Computed values

| Crystal | Space group | System | Functional | Remark | Result |
|---|---|---|---|---|---|
| aqueous reaction NH2OH + H16Si10 (SMILES [SiH2]1[SiH]2[SiH2][SiH]3[SiH2][SiH]1[SiH2][SiH]([SiH2]2)[SiH2]3) → H17NOSi10 (SMILES NO[Si]12[SiH2][SiH]3[SiH2][SiH]([SiH2][SiH]([SiH2]3)[SiH2]1)[SiH2]2) + H2 | - | undissociated molecules at 1 mol/L in pure water, no explicit solvent | r2SCAN-D4/SMD//B3LYP-D4 | checked against only a few measurements | Gibbs energy of reaction at 25 °C -35.6 kJ/mol |
| HfO₂:(La,Ta) in the polar Pca2₁ phase, on 6.25% and 6.25% of cation sites respectively | - | (001) film at +2% biaxial strain, one quasi-random Hf28La2Ta2O64 cell, uniform polarization reversal with the polar and spacer layers swapping roles | r2SCAN+rVV10 | this method missed its lab check; the path passes a structure below both polar states; real films switch at far lower fields | intrinsic coercive field from the path's steepest slope (forward) 28.2 MV/cm; intrinsic coercive field from the path's steepest slope (backward) 21.7 MV/cm |
| 1.3 nm⁻² HF adsorbed on β-Si₃N₄(0001) with 6.0 nm⁻² NH₂ and 6.0 nm⁻² NH | - | 1.50 nm² cell | RPBE//r2SCAN+rVV10 | - | shift of the vacuum level from the unmodified surface (against the potential deep in the slab) 0.08 eV |
| adsorbed Al(CH₃) on the (100) surface of iridium | - | 1.19 nm² cell | rev-vdW-DF2 | not checked against measurements; lies above a mixture of thinner and denser layers in rev-vdW-DF2 | mean formation energy per adsorbate (3.4 per nm², against Al(s), CH4(g) and H2(g)) -2.32 eV; mean formation energy per adsorbate (5.0 per nm², against Al(s), CH4(g) and H2(g)) -2.35 eV |
| vitreous HfSiO₄ | - | reaction Si-O + CH3OH → Si-OCH3 + H-O of one molecule with one Si-O bond, at one 1.6 Å bond picked for a low transition state, with the attacked Si bonded to 4 O, and the leaving O to 2 Si at an angle of 130° to the bond | PBE0-D3(BJ) on r2SCAN+rVV10 geometries | the same calculation in r2SCAN+rVV10 missed its lab check on reaction energies; a learned potential made the glass; the search is unsure in glasses with a metal; the molecule splits at another bond first; the attacked bond doesn't fully break | reaction energy (from the free gas and the empty glass, negative if favourable) -0.80 eV |
| sinoite (disilicon dinitride oxide) | - | pair made of a nitrogen antisite on the oxygen site and carbon at the nitrogen position, charge +1, spin 1/2, about C1 symmetry, nucleus: Si with 3 N at 1.65 to 1.71 Å and 1 C at 1.83 Å, 1.71 Å from the atom with the most spin | r2SCAN on HSE06 geometries | - | net spin on the atom (in its Voronoi cell) 0.032 electrons |
| α-cristobalite SiO2(101) with 4.9 single silanols per nm² | - | reaction O-H* + Al(OiPr)3 → O-Al(OiPr)2* + iPrOH (first ligand exchange), 1.63 nm² cell | r2SCAN+rVV10 | - | highest occupied level of the slab (after the step, with any gaseous product gone, relative to vacuum) -6.69 eV; lowest unoccupied level of the slab (after the step, with any gaseous product gone, relative to vacuum) -1.33 eV; change in the cell's outward dipole (after the step, with any gaseous product gone, from the surface before the step) 0.29 e Å |
| amorphous Ga-Zn-O with Ga:Zn = 1:5 | - | Ga atom (bonded to 4 O; 3.32 Å from the defect) at an O vacancy holding one H (charge -1; as H on metal; the missing O was bonded to 2 Ga and 1 Zn; nearest metals Ga at 1.6 Å, Zn at 2.0 Å, Ga at 2.9 Å, Zn at 3.0 Å and Zn at 3.3 Å) | HSE06 on r2SCAN geometries | such values missed their lab check; a learned potential made the glass; metals trap two of the electrons, and in HSE06 such forms are almost never as stable as charge +1 | quadrupole coupling C_Q of ⁷¹Ga -19.7 MHz |
| bilayer of GaSe-type In2SSe (Se-In-In-S from the bottom) on GaSe-type In2SSe (S-In-In-Se from the bottom) with its upper layer shifted 7/12 of the cell's long diagonal from AbbA AccA stacking | - | sites lettered from the bottom, anions in capitals, AbbA BaaB is at 1/3 | r2SCAN+rVV10 | not checked against measurements | energy relative to AbbA BaaB stacking 12.28 meV per unit cell; interlayer spacing between the facing atomic planes 3.221 Å |
| reaction of BBr₃ with Si₂Cl₆ to form BBr₂SiCl₃ and SiBrCl₃ in the gas phase | - | - | ωB97M-V//ωB97X-D3(BJ) | not checked against measurements | reaction enthalpy at 298 K -13.1 kJ/mol; Gibbs energy of reaction at 100 °C and 1 bar -19.7 kJ/mol; Gibbs energy of reaction at 200 °C and 1 bar -21.6 kJ/mol; Gibbs energy of reaction at 300 °C and 1 bar -23.5 kJ/mol; Gibbs energy of reaction at 400 °C and 1 bar -25.4 kJ/mol |
| α-gallium nitride | - | pair made of lithium at the gallium position and iron at the gallium position, charge 0, spin 5/2, about C1 symmetry, nucleus: Ga with 4 N at 1.94 to 1.95 Å, 3.21 Å from the atom with the most spin | r2SCAN on HSE06 geometries | the ground state is unsure; may be spin-contaminated | quadrupole coupling eQVzz/h of ⁶⁹Ga 8.06 MHz; net spin on the atom (in its Voronoi cell) 0.020 electrons |
| the second transition state in the aqueous cleavage of the Si-N bond of Si(NHSiH3)2(NH2)-NHSiH3 (a cluster model of silicon nitride) by HF2⁻ | - | 3 further explicit waters, etchant at 1 mol/L, associative path; at this point: 2 H transfers | ωB97M-V/SMD//B3LYP-D4 | - | Si-N Wiberg bond order (bond to the leaving group) 0.79; intrinsic atomic orbital charge on the leaving N -1.17 e |
| RuAl (ruthenium aluminide) | Pm3̄m, No. 221 | bromine diffusing interstitially, at the highest saddle for diffusion in three dimensions, Br next to 4 Ru and 4 Al, host Ru displaced off the lattice sites | r2SCAN meta-GGA | - | shortest Br-Ru distance 2.25 Å; shortest Br-Al distance 2.29 Å; distance of Br from the nearest ideal Ru site (a vacated one) 0.93 Å; length of Br's hop 0.93 Å |
| 4H polytype of SiC (P6₃mc) with vanadium substituted for 6.25% of its silicon atoms (3.0×10²¹ dopants per cm³) | - | periodic array of neutral dopants, site beside 4 C (quasi-cubic), at the undoped r2SCAN lattice, no spin-orbit coupling | TASK on r2SCAN geometries | not checked against measurements | shift on doping of the lowest level into which the conduction band edge splits (majority spin) -0.272 eV; spectral weight of the lowest level into which the conduction band edge splits (majority spin) 18 %; shift on doping of the second-lowest level into which the conduction band edge splits (majority spin) -0.213 eV; spectral weight of the second-lowest level into which the conduction band edge splits (majority spin) 30 %; shift on doping of the third-lowest level into which the conduction band edge splits (majority spin) 0.102 eV; spectral weight of the third-lowest level into which the conduction band edge splits (majority spin) 29 % |
| amorphous In-Ga-O with In:Ga = 2:1 | - | O atom (neighbours Ga at 1.92 Å (which has 6 O), In at 2.19 Å (5 O), In at 2.22 Å (6 O), In at 2.27 Å (6 O); 3.49 Å from the defect) at an O vacancy holding one H (charge +1; as H on metal; the missing O was bonded to 2 In and 2 Ga; nearest metals In at 1.9 Å, Ga at 2.0 Å, In at 2.1 Å, Ga at 2.9 Å and Ga at 3.6 Å) | r2SCAN meta-GGA | such values missed their lab check; a learned potential made the glass; includes a lasting rearrangement of the glass | quadrupole coupling C_Q of ¹⁷O -1.34 MHz; field-gradient asymmetry η 0.80 |
| amorphous In-Zn-O with In:Zn = 1:2 | - | O atom (bonded to 2 In and 2 Zn; 3.01 Å from the defect) at an O vacancy (charge +2; the missing O was bonded to 2 In and 2 Zn; nearest metals Zn at 2.2 Å, In at 2.5 Å, In at 2.6 Å, Zn at 2.7 Å and Zn at 3.1 Å) | r2SCAN meta-GGA | such values missed their lab check; a learned potential made the glass; the sign means little, as η is near 1 | quadrupole coupling C_Q of ¹⁷O -3.67 MHz; field-gradient asymmetry η 0.90 |